{"formula": "FrK2CrO4", "sg": "I-42m", "case": "neutral Cr vacancy, 32-atom cell", "xc": "PBEsol", "density of states within about 0.4 eV of the Fermi energy [states/eV per atom]": 0.492, "spin polarization near E_F [%]": 21.05, "net spin magnetisation per cell [μB]": 1.975, "largest atomic spin magnetic moment [μB]": 0.332}
{"formula": "Nb-W-Mo compound Nb₃WMo₄", "sg": "P4/mmm", "case": "substitutional tantalum impurity at the molybdenum site (8-fold site), Ta doping level: 12.5%", "xc": "HSE06", "density of states within about 0.4 eV of the Fermi energy [states/eV per atom]": 0.507}